Calculated properties

At the r²SCAN level, Si substituted for Cu at the (211) twin boundary of θ-phase CuAl₂ (X_Cu substitutional at the GB, distance to GB plane 0.5 Å, one X atom per 0.74 nm²) (remark: not checked against measurements) shows a segregation energy from a substitutional site in bulk CuAl2 (negative if bound) of 0.02 eV.
According to r²SCAN, Cl substituting for Al at the coincidence interface of Al-terminated θ-CuAl2(001) with O-terminated α-quartz SiO2(0001) (substituting for Al on the interface plane, one solute atom per 1.08 nm², matched at 3:5 surface cells, rotated by 15°, SiO2 strained by 3.5% and -0.4%) (remark: not checked against measurements; an idealized interface, with no sites tried inside the SiO2; the partner has distorted; the solute relaxes over 1 Å off that site) has a segregation energy from a substitutional site in bulk CuAl2 (negative if bound) of -2.35 eV.